crystal  space group  case  method  remark  change in the work of rigid separation from the pure host value, per yttrium atom [eV]  rigid-block cohesive strength estimated at the separation of maximum traction in PBEsol [GPa]  estimated change in peak cohesive stress (σ_max − σ_max,pure)/σ_max,pure at the PBEsol peak-traction opening [%]
Co  P63/mmc  (0001) cleavage with Y replacing Co atoms at the fracture plane, 4.78 Y per nm² or 1 per 4 primitive cells of the plane, neutral cell, cut between atomic planes 1.98 Å apart  r2SCAN+rVV10 on rescaled PBEsol geometries  not checked against measurements  -0.87  28.6  -22.3